{"formula": "dissociation of adsorbed IrF6 into adsorbed IrF5 and F on Al-precovered Ir(111) (11.6 Al atoms per nm²)", "case": "lateral cell area: 1.03 nm²", "xc": "harmonic transition-state theory on r2SCAN+rVV10//rev-vdW-DF2", "remark": "the same calculation in rev-vdW-DF2 missed its lab check on clean surfaces' barriers; the surface itself rearranges; an adsorbed state may be short-lived; it may split as it lands; the search may have missed a lower arrangement of the layer; no saddle was found on the path; may be too fast, as any rise to the separated fragments isn't counted; further bonds break past the saddle", "200 °C forward rate constant, log10(k/s⁻¹)": 13.0, "300 °C forward rate constant, log10(k/s⁻¹)": 13.1, "400 °C forward rate constant, log10(k/s⁻¹)": 13.1}
{"formula": "dried amorphous SiO2, with strained, exposed Si and 1.4 free OH per nm²", "case": "C atom (bonded to H, O and C) of intact adsorbed benzaldehyde, coverage 0.69 per nm²", "xc": "r2SCAN on r2SCAN+rVV10 geometries", "remark": "one small patch, and a learned potential made the glass; the surface is metastable, as it has a lower form; at best metastable, as a reacted form is lower", "Bader effective charge of carbon in the ground state [e]": 0.76}
{"formula": "gaseous TaCl5(NHMe2)⁻", "case": "doublet, anion of: pentachloro(dimethylamine)tantalum", "xc": "ωB97X-D3(BJ)", "zero-point energy [eV]": 2.793}
{"formula": "amorphous MoO3 with 4.1 OH per nm² (a model of molybdenum's native oxide)", "case": "reaction Hf(NO3)4 → Hf(NO3)3* + NO3*, 1.46 nm² cell", "xc": "optB88-vdW//r2SCAN+rVV10", "remark": "not checked against measurements; one patch of a glass that a learned potential made", "ΔEr for forming the adsorbed products from the non-interacting reactants [eV]": 0.02}